Computed values

Crystal  Symmetry  Method  ⟨dNN⟩ for B [angstrom]
La2Co2B3C  P1  r²SCAN  1.612